DFT results

| Formula | Space group | Case | Method | Remark | Result | measured |
|---|---|---|---|---|---|---|
| rhombohedral MnMgNa2F6 | R3 | - | r2SCAN+U | the magnetic order is undecided | magnetic moment 0.50 μB/atom | - |
| monoclinic RhSm2Ca5 | P2_1/m | - | PBEsol | - | cell volume per atom 36.0 Å³/atom | - |
| RbBaSb | Pnma | (102) surface | r2SCAN | - | surface formation energy 0.33 J/m² | - |
| KTiO2 | I-42d | - | r2SCAN+U | - | calculated smallest direct gap 1.72 eV | - |
| cubic mercury ferrite (HgFe2O4) | Fd-3m | - | r2SCAN+U | - | calculated smallest direct gap 1.41 eV; calculated electronic band gap E_g with SOC included 1.39 eV | - |
| tetragonal WAl5GaBa4O16 | I-4m2 | - | HSE06 | - | calculated smallest direct gap 5.54 eV; calculated electronic band gap E_g with SOC included 5.55 eV | - |
| monoclinic Al2Ag6Ba | C2/m | - | r2SCAN | - | formation energy per atom -0.10 eV/atom | - |
| senarmontite (antimony(III) oxide) | - | - | HSE06 | - | calculated smallest direct gap 4.35 eV | Sb2O3 (orthorhombic, Pccn): optical gap 3.3 eV |
| tetragonal CuTlO | P4_1 | - | r2SCAN+U | - | formation energy per atom -0.61 eV/atom | - |
| monoclinic Cr3Tm9Sb4O28 | P2 | - | r2SCAN+U | - | D_calc 8.23 g/cc; energy relative to competing phases 6 meV per atom | - |
| WMoO6 | P-1 | - | r2SCAN+U | - | modulus of rigidity 43 GPa; tensile modulus 97 GPa | - |
| monoclinic ReDy6O12 | P2_1/c | - | r2SCAN | - | cutoff MFP giving half of the total lattice thermal conductivity at 300 K by the BTE with the r2SCAN meta-GGA 40.9 nm; 4-phonon to total scattering rate ratio for heat-carrying modes (phonon BTE, r2SCAN, 300 K) 4.5 % | - |
| rhombohedral B21O24N5 | R32 | - | r2SCAN | - | fraction of the positive contribution to thermal expansion canceled by modes with negative Grüneisen parameters at 300 K (r2SCAN) 19 % | - |
| hexagonal Ni4Pr3Ca | P-6m2 | - | r2SCAN | - | cell volume per atom 25.3 Å³/atom | - |
| CaFeSn(PO4)3 | R3c | - | r2SCAN+U | - | formation energy per atom -2.50 eV/atom | - |
| rhombohedral NbTiAuCaO6 | R3 | - | Meep, on r2SCAN with the gap of HSE06 | - | efficiency η of a metalens zone (λ = 633 nm) 58 % | - |